Computed values

formula	symmetry	functional	calculated electronic band gap [eV]	measured
PaCsO3	C2/m	DFT-r2SCAN	3.44	-
LuZrPd2	P4/nmm	DFT-r2SCAN	0.00	-
ZnNi2Ge	P2_1	DFT-r2SCAN	0.00	-
InGeTaO6	P312	DD-r2SCANH with spin-orbit coupling	5.37	-
TlAsSe2	P1	DFT-HSE06	1.86	-
Al2Si2O5(OH)4	P1	DD-r2SCANH	9.73	-
Th2CrN3	Immm	DFT-r2SCAN	0.00	-
MoLiNaO4	P4_122	DD-r2SCANH with spin-orbit coupling	7.51	-
SnS2	Fd-3m	HSE06+D3	2.02	SnS2 (P-3m1): band gap 2.2 eV (n-type)
Heusler AlPt2Sc	-	DFT-r2SCAN	0.00	-
YBiP2O8	I-4m2	DFT-HSE06	6.25	-
LiSr2Cu3Se4	Pmn21	DFT-HSE06	1.96	-
TlSbTe2	R-3m	DFT-HSE06	0.32	-
BaRaLi2H6	Fm-3m	DFT-r2SCAN	2.97	-
wurtzite MgTe	-	DFT-HSE06	3.37	band gap 3.49 eV (β, wurtzite, direct)
CsNaTiO3	Cmcm	DFT-HSE06	5.16	-
Ga3IrSc	Pm-3m	DFT-r2SCAN	0.00	-
Tc3K2Se6	C2/c	DFT-HSE06	1.61	-
BaSrPt	F-43m	r2SCAN+rVV10	0.00	-
HfSiSe	P4/nmm	DFT-r2SCAN	0.00	-
InSn2TaO8	C2/m	DFT-HSE06	4.09	-
AlYO3	R-3c	DD-r2SCANH with spin-orbit coupling	7.97	-
NbReO6	C2	DFT-HSE06	2.70	-
rhombohedral CsGeCl3	R3m	DFT-HSE06	2.43	-